| Formula | Case | Method | Remark | Arrhenius activation energy of the reaction from the adsorbed state (400 °C) [eV] | Log10 of the rate constant of the reaction from the adsorbed state in s⁻¹ (400 °C) | Log10 of the forward rate per site in s⁻¹, ignoring the reverse reaction (400 °C) |
|---|---|---|---|---|---|---|
| hydroxylated monoclinic HfO2(-111), with 2.3 terminal OH and 2.3 bridging OH per nm² | reaction MoO2Cl2 → MoO2Cl* + Cl* at a full inhibitor layer of (dimethylamino)trimethylsilane (bound by SiMe3(NMe2) + H* → SiC3H9* + C2H7N; 3.1 per nm²), 1.31 nm² cell, gas at 10 Pa | transition-state theory on optB88-vdW//r2SCAN+rVV10 | not checked against measurements; from a constrained structure, not a true saddle; the top may be a constrained point on the way into the layer; the top of the way in, as none of the reaction's own was located; with estimated vibrations | 0.84 | 4.8 | -5.1 |